First-principles data

Mo2K2O7 (P-1) by LDA -> calculated least direct gap 3.32 eV